Computed values

defect chalcopyrite ZnGa2Se4 [I-4] | DFT-HSE06 | theoretical band-gap energy: 2.6 eV [experiment: band gap 2.2 eV (defect chalcopyrite, 298 K, approximate)]
K₂TeO₃ [P3̄] | DFT-HSE06 | theoretical band-gap energy: 4.8 eV
RhPtBi4 [C2/m], no spin | DFT-r2SCAN | theoretical band-gap energy: 0.0 eV
Sc₃Sn [Pm3̄n] | DFT-r2SCAN | theoretical band-gap energy: 0.0 eV
La₂MgCoO₆ [C2] | r2SCAN+U | theoretical band-gap energy: 1.6 eV
Ba₂HoTaO₆ [I4/m] | DFT-HSE06 (remark: 4f levels left out) | theoretical band-gap energy: 5.2 eV
RaAg2Hg2S4 [P4/nbm] | DFT-HSE06 | theoretical band-gap energy: 2.5 eV
BaTh(PO4)2 [C2/c] | r2SCAN+rVV10 | theoretical band-gap energy: 5.9 eV